{"formula": "LiYTe2", "sg": "I41/amd", "xc": "PBEsol", "electron effective mass [m0]": 0.30}
{"formula": "Mg2Ga2S3Te2", "sg": "P-3m1", "xc": "rev-vdW-DF2", "electron effective mass [m0]": 0.29}
{"formula": "Cs2ThPbSeS3", "sg": "Pm", "xc": "HSE06", "electron effective mass [m0]": 0.62}
{"formula": "Pb4Zn2S3Se3", "sg": "P3m1", "xc": "MGGAC", "electron effective mass [m0]": 0.74}
{"formula": "Mo2S2SeTe", "sg": "Cm", "xc": "r2SCAN+rVV10", "remark": "doubtful", "electron effective mass [m0]": 0.64}
{"formula": "MgHg2Zn3Se6", "sg": "P3m1", "xc": "r2SCAN+D3(BJ)-ATM", "electron effective mass [m0]": 0.09}
{"formula": "Ba3SrBr4I4", "sg": "I4mm", "xc": "r2SCAN", "electron effective mass [m0]": 0.50}
{"formula": "Ag3SnF7", "sg": "Cm", "xc": "PBEsol", "electron effective mass [m0]": 0.49}
{"formula": "NaLaAuAs", "sg": "F-43m", "xc": "PBEsol", "remark": "doubtful: the gap is so narrow that the bands may be inverted", "electron effective mass [m0]": 0.12}
{"formula": "YAgTe2", "sg": "P-3m1", "xc": "LDA", "remark": "doubtful: the gap is so narrow that the bands may be inverted", "electron effective mass [m0]": 0.29}
{"formula": "BaSiF6", "sg": "Fm-3m", "xc": "r2SCAN", "electron effective mass [m0]": 0.63}
{"formula": "Na2CdGeSe4", "sg": "I-4", "xc": "PBEsol", "electron effective mass [m0]": 0.21}
{"formula": "TiGe3N4O2", "sg": "P1", "xc": "HSE06", "remark": "doubtful", "electron effective mass [m0]": 1.53}
{"formula": "Zn5S4Te", "sg": "Imm2", "xc": "r2SCAN", "electron effective mass [m0]": 0.18}
{"formula": "Zn2In2O5", "sg": "R3m", "xc": "r2SCAN", "electron effective mass [m0]": 0.19}
{"formula": "Rb2AuI", "sg": "R-3m", "xc": "TPSS", "remark": "doubtful", "electron effective mass [m0]": 0.55}
{"formula": "B4NAs2Bi", "sg": "I-4", "xc": "HSE06", "electron effective mass [m0]": 0.31}
{"formula": "Sc2O2S", "sg": "P-3m1", "xc": "LDA", "electron effective mass [m0]": 0.81}
{"formula": "Y2O2IBr", "sg": "C2/m", "xc": "rVV10", "electron effective mass [m0]": 1.11}
{"formula": "MgSnPAs", "sg": "I212121", "xc": "PBEsol", "electron effective mass [m0]": 0.09}
{"formula": "Hf2SnPtS8", "sg": "P3m1", "xc": "rVV10", "electron effective mass [m0]": 0.57}
{"formula": "CaSr2Sb2", "sg": "P-3m1", "xc": "vdW-DF3-opt1", "electron effective mass [m0]": 0.40}
{"formula": "InAl4Sb3As2", "sg": "R3m", "xc": "optB88-vdW", "electron effective mass [m0]": 0.08}
{"formula": "Na2Zn2PAs", "sg": "P-6m2", "xc": "r2SCAN", "electron effective mass [m0]": 0.12}